Computed values

At the r²SCAN shifted to the HSE06 gap level, NaRb$_{2}$AsO$_{4}$ (P2$_{1}$/m, monoclinic) shows a refractive index n$_{b}$ at 589 nm of 1.62, a n (λ = 589 nm, E at 18° to a) of 1.63 and an index of refraction at 589 nm for light polarized 16° from the c-axis of 1.63.
At the r²SCAN shifted to the HSE06 gap level, Pu$_{3}$AlS$_{6}$ (Cmc2$_{1}$, orthorhombic) shows a n (E ∥ a, λ = 589 nm) of 2.64, a refractive index n$_{b}$ at 589 nm of 2.46 and a c-axis refractive index at 589 nm of 2.62.
At the r²SCAN shifted to the HSE06 gap level, NpRb$_{2}$O$_{4}$ (I4/mmm, tetragonal) shows an ordinary refractive index at 589 nm of 1.95 and a c-axis refractive index at 589 nm of 1.93.
At the r²SCAN shifted to the HSE06 gap level, Sm$_{4}$N$_{2}$S$_{3}$ (C2/m, monoclinic) shows an index of refraction at 589 nm for light polarized 51° from the c-axis of 2.56, a n (λ = 589 nm, E at 12° to a) of 2.60 and a refractive index n$_{b}$ at 589 nm of 2.62.
At the r²SCAN+U shifted to the HSE06 gap level, Ce$_{2}$I$_{3}$Cl$_{2}$ (C2/m, monoclinic) shows a refractive index n$_{b}$ at 589 nm of 1.69, a n (λ = 589 nm, E nearly ⊥ bc) of 1.89 and an index of refraction at 589 nm for light polarized 4° from the c-axis of 2.13.
At the r²SCAN shifted to the HSE06 gap level, K$_{3}$CsAs$_{2}$O$_{5}$ (Cm, monoclinic) shows a n (λ = 589 nm, E at 25° to a) of 1.71, a refractive index n$_{b}$ at 589 nm of 1.77 and an index of refraction at 589 nm for light polarized 34° from the c-axis of 1.81.
At the r²SCAN+rVV10 shifted to the HSE06 gap level, ScErNa$_{2}$Te$_{4}$ (P2/m, monoclinic) shows a n(589 nm, E ⊥ ab) of 2.83, a refractive index n$_{b}$ at 589 nm of 3.32 and a n (E ∥ a, λ = 589 nm) of 3.37.
According to r²SCAN+rVV10 shifted to the HSE06 gap, TlK$_{6}$Br$_{8}$ (P$\bar{3}$1m, trigonal) has an ordinary refractive index at 589 nm of 1.24 and a c-axis refractive index at 589 nm of 1.34.
According to r²SCAN+rVV10 shifted to the HSE06 gap, C14H10O2N4 (P-1) has a principal refractive index at 589 nm (10° from b) of 1.66, a n (λ = 589 nm, E at 27° to a) of 1.91 and an index of refraction at 589 nm for light polarized 35° from the c-axis of 2.01.
At the r²SCAN+rVV10 shifted to the HSE06 gap level, Rb2Y2Se3S (P3m1) shows an ordinary refractive index at 589 nm of 2.38 and a c-axis refractive index at 589 nm of 2.27.
According to r²SCAN+rVV10 shifted to the HSE06 gap, Rb2AgBiCl6 (I4/m) has an ordinary refractive index at 589 nm of 2.01 and a c-axis refractive index at 589 nm of 2.03.
At the r²SCAN shifted to the HSE06 gap level, U$_{2}$Na$_{2}$SiO$_{8}$F$_{2}$ (I4$_{1}$/amd, tetragonal) shows an ordinary refractive index at 589 nm of 1.80 and a c-axis refractive index at 589 nm of 1.69.